Calculated properties

diffusion Monte Carlo on cohesion (with LDA's fixed nodes, against r2SCAN+rVV10) predicts that BaMgAsF in P4/nmm, no. 129 has a DMC correction to the cohesive energy of -0.21 eV/atom. diffusion Monte Carlo on cohesion (with LDA's fixed nodes, against r2SCAN) gives LiAlB4C4 in C2/m, no. 12 a DMC correction to the cohesive energy of -0.07 eV/atom. diffusion Monte Carlo on cohesion (with LDA's fixed nodes, against r2SCAN) predicts that CaSc2O4 in Fd-3m, no. 227 has a DMC correction to the cohesive energy of -0.11 eV/atom. diffusion Monte Carlo on cohesion (with LDA's fixed nodes, against r2SCAN) predicts that chalcopyrite BeSiAs2 in I-42d has a DMC correction to the cohesive energy of -0.06 eV/atom. diffusion Monte Carlo on cohesion (with LDA's fixed nodes, against r2SCAN+rVV10) predicts that TeI2 in P42/mnm, no. 136 has a DMC correction to the cohesive energy of -0.15 eV/atom. diffusion Monte Carlo on cohesion (with LDA's fixed nodes, against r2SCAN) predicts that ordered AlSb0.5As0.5 in I-42d, no. 122 has a DMC correction to the cohesive energy of 0.01 eV/atom. diffusion Monte Carlo on cohesion (with LDA's fixed nodes, against r2SCAN+rVV10) predicts that Sb14B19N19Te14S7 in P3, no. 143 has a DMC correction to the cohesive energy of -0.19 eV/atom. diffusion Monte Carlo on cohesion (with LDA's fixed nodes, against r2SCAN) gives Cs9MgI11 in P63, no. 173 a DMC correction to the cohesive energy of 0.12 eV/atom. diffusion Monte Carlo on cohesion (with LDA's fixed nodes, against r2SCAN) predicts that MgB2O4 in C2/c has a DMC correction to the cohesive energy of -0.05 eV/atom. diffusion Monte Carlo on cohesion (with LDA's fixed nodes, against r2SCAN+rVV10) gives Ca2SBr2 in P-3m1, no. 164 a DMC correction to the cohesive energy of -0.16 eV/atom. diffusion Monte Carlo on cohesion (with LDA's fixed nodes, against r2SCAN) predicts that CsSrBr3 in Pnma, no. 62 has a DMC correction to the cohesive energy of 0.10 eV/atom. diffusion Monte Carlo on cohesion (with LDA's fixed nodes, against r2SCAN) gives beta-Si3N4 in P63/m a DMC correction to the cohesive energy of 0.06 eV/atom. diffusion Monte Carlo on cohesion (with LDA's fixed nodes, against r2SCAN) gives (CO2)3(Cl2) in R-3c, no. 167 a DMC correction to the cohesive energy of -0.09 eV/atom. diffusion Monte Carlo on cohesion (with LDA's fixed nodes, against r2SCAN) gives CsCN in R3m a DMC correction to the cohesive energy of 0.04 eV/atom. diffusion Monte Carlo on cohesion (with LDA's fixed nodes, against r2SCAN) predicts that Be3B2C in Pnma, no. 62 has a DMC correction to the cohesive energy of -0.32 eV/atom. diffusion Monte Carlo on cohesion (with LDA's fixed nodes, against r2SCAN+rVV10) predicts that Sc3Zr3Si2P4S24Cl in P1, no. 1 has a DMC correction to the cohesive energy of -0.21 eV/atom. diffusion Monte Carlo on cohesion (with LDA's fixed nodes, against r2SCAN+rVV10) gives B6As in Pmna, no. 53 a DMC correction to the cohesive energy of -0.26 eV/atom. diffusion Monte Carlo on cohesion (with LDA's fixed nodes, against r2SCAN) gives Li3C2Br in Cm, no. 8 a DMC correction to the cohesive energy of 0.07 eV/atom. diffusion Monte Carlo on cohesion (with LDA's fixed nodes, against r2SCAN) predicts that Ba2SbI in R-3m has a DMC correction to the cohesive energy of 0.00 eV/atom. diffusion Monte Carlo on cohesion (with LDA's fixed nodes, against r2SCAN) predicts that Y9Sb7O24 in R3, no. 146 has a DMC correction to the cohesive energy of 0.02 eV/atom. diffusion Monte Carlo on cohesion (with LDA's fixed nodes, against r2SCAN+rVV10) gives Mg3Be4As4Se in R-3m, no. 166 a DMC correction to the cohesive energy of -0.31 eV/atom. diffusion Monte Carlo on cohesion (with LDA's fixed nodes, against r2SCAN+rVV10) predicts that Se4Br2 in C2, no. 5 has a DMC correction to the cohesive energy of -0.23 eV/atom. diffusion Monte Carlo on cohesion (with LDA's fixed nodes, against r2SCAN) gives K2ScIO6 in Fm-3m, no. 225 a DMC correction to the cohesive energy of -0.03 eV/atom. diffusion Monte Carlo on cohesion (with LDA's fixed nodes, against r2SCAN) gives BeF2 in I-42d, no. 122 a DMC correction to the cohesive energy of -0.06 eV/atom. diffusion Monte Carlo on cohesion (with LDA's fixed nodes, against r2SCAN+rVV10) predicts that ZrOS in P213, no. 198 has a DMC correction to the cohesive energy of -0.12 eV/atom. diffusion Monte Carlo on cohesion (with LDA's fixed nodes, against r2SCAN) predicts that AlB3C3 in R-3c, no. 167 has a DMC correction to the cohesive energy of -0.10 eV/atom. diffusion Monte Carlo on cohesion (with LDA's fixed nodes, against r2SCAN) gives KBaSb in F-43m, no. 216 a DMC correction to the cohesive energy of 0.08 eV/atom. diffusion Monte Carlo on cohesion (with LDA's fixed nodes, against r2SCAN) gives Cs3SiSe3 in C2/m, no. 12 a DMC correction to the cohesive energy of 0.05 eV/atom. diffusion Monte Carlo on cohesion (with LDA's fixed nodes, against r2SCAN) predicts that BaBe5P4 in P-1 has a DMC correction to the cohesive energy of -0.29 eV/atom. diffusion Monte Carlo on cohesion (with LDA's fixed nodes, against r2SCAN+rVV10) predicts that AlAsO4 in Cmmm, no. 65 has a DMC correction to the cohesive energy of -0.11 eV/atom. diffusion Monte Carlo on cohesion (with LDA's fixed nodes, against r2SCAN+rVV10) gives B3AsO6 in R3, no. 146 a DMC correction to the cohesive energy of -0.11 eV/atom. diffusion Monte Carlo on cohesion (with LDA's fixed nodes, against r2SCAN) predicts that Mg2C3 in Pnnm has a DMC correction to the cohesive energy of -0.14 eV/atom.